DFT results

With HISS+SOC, we obtain for the (100) surface of Cu2InGaSe2Te2 in C2 (5.9 Å film) a theoretical bandgap energy of 1.90 eV.

Calculations on a (100)-oriented surface of iron copper oxide (FeCuO) in P4/nmm (11.3 Å film) with DFT (PBEsol) (remark: not the ground state) yield a N(E) within ~0.2 eV of E_F of 0.519 states/eV per atom, a spin polarization P close to the Fermi level of -39.94 % and a largest atomic spin magnetic moment of 3.302 μB.

With DFT (PBEsol), we obtain for a neutral Ag-on-In antisite (10-fold site) in SrAg4In8 in C2/m (26-atom cell, from the pure elements) an energy of formation of -0.32 eV.

Calculations on Zr2GaC in R-3m with PET-MAD-S 1.6 (machine-learned potential) yield an elastic constant C44 of 68.14 GPa and a Poisson's ratio (Voigt–Reuss–Hill average) of 0.234.

With WC, we obtain for a thin (100)-oriented layer of Sc₄SiPS₂ (about 10 Å thick, with In for the outermost Sc) an electron work function of 4.18 eV.

With DFT-LDA, we obtain for a (101)-oriented tetragonal silver tetraiodocadmate surface in I4̄2m (22.7 Å film) (remark: doubtful: it includes the strain energy of another functional's geometry) a specific surface energy of 0.14 J m-2.

With rVV10, we obtain for a (010)-oriented surface of lithium barium zirconium sulfide (Li₂Ba₂ZrS₅) in C2/m (4.0 Å film) an ionisation energy of 5.42 eV.

Calculations on a neutral In vacancy (site 2 of 3) in In6AlSb7 in I-4m2 (28-atom cell, from the pure elements) with r²SCAN+D3(BJ) (remark: doubtful: it includes the strain energy of another functional's geometry) yield an energy of formation of 3.08 eV.

With HSE06 hybrid DFT, we obtain for a (110)-oriented surface of Ru₄CoAl₅ intermetallic in P4/mmm (8.3 Å film) (remark: doubtful: it includes the strain energy of another functional's geometry) a specific surface energy of 2.51 J m-2.

Calculations on I incorporated on the Te sublattice (I_Te) (4-fold site) in Hf₃PTe₃ in P2₁/m (1 in 12) with HSE06 hybrid DFT yield a substitutional energy of 0.43 eV.

With r²SCAN+rVV10, we obtain for W₂O₃I₄ in C2/m an enthalpy of formation of -1.33 eV per atom.

With DFT-LDA, we obtain for a (010)-oriented surface of Mg₈Ag₂In intermetallic in Imm2 (7.1 Å film) a N(E) within ~0.2 eV of E_F of 0.364 states/eV per atom.

With SG4, we obtain for cesium platinum oxide (Cs₄PtO₄) in C2/m a N(E) within ~0.2 eV of E_F of 1.298 states/eV per atom.

With DFT (PBEsol), we obtain for the neutral C interstitial (Cᵢ) in strontium magnesium iridium germanide (Sr₂MgIr₄Ge₃) in P4̄m2 (30-atom cell, from the pure elements) an energy of formation of 1.63 eV.

Calculations on a thin (100)-oriented layer of YZnSn₂ intermetallic (about 9 Å thick) with DFT (PBEsol) yield a cell parameter a of 4.306 angstrom, a cell parameter along the b axis of 9.664 angstrom, an average nearest-neighbor distance of 2.842 angstrom and an out-of-plane distance between the outermost atoms of 6.805 angstrom.

With HSE06 hybrid DFT, we obtain for a (101̄0)-oriented surface of titanium tantalum carbide (TiTaC₂) in P3̄m1 (6.3 Å film) a theoretical bandgap energy of 0.00 eV.

Calculations on ZrCu₂Zn intermetallic in Fm3̄m with LAK yield a N(E) within ~0.4 eV of E_F of 0.339 states/eV per atom.

Calculations on Au₃Ag₄In₂ intermetallic in C2/m with PET-OMat-S (machine-learned potential) yield an enthalpy of formation of -0.12 eV per atom.

Calculations on Co₂Nb₂TiHfSi₄ in Cm with PET-OMat-S (machine-learned potential) yield an enthalpy of formation of -0.75 eV per atom.

With r2SCAN meta-GGA, we obtain for ordered TaW₀.₅Mo₀.₅ in P4mm a mean atomic volume of 16.8 A^3/atom.

Calculations on CrCo5 in Cm with vdW-DF2 (remark: doubtful) yield a theoretical bandgap energy of 0.00 eV.

With DFT (PBEsol), we obtain for the (10-10) surface of Sr6PtBi2 in P-62m (7.6 Å film) a specific surface energy of 0.50 J m-2.

With r²SCAN0, we obtain for Sc substituting for Ca in CaPdF4 in I4/mcm (1 in 4) (remark: doubtful) a theoretical largest E_g near the Fermi energy of 1.495 eV.

With r2SCAN meta-GGA, we obtain for CSi₇ in C2/m (remark: doubtful: a label or description may not fit the structure that was computed) an enthalpy of formation of 0.92 eV per atom.